First-principles data

Task: estimate the r2SCAN result for Ni8ZnSn2 in Immm, No. 71.
Answer: net spin moment 0.19 μB/atom

Task: estimate the HSE06 result for Fe(SO4)F in C2/c, No. 15.
Answer: calculated E_g^dir 3.89 eV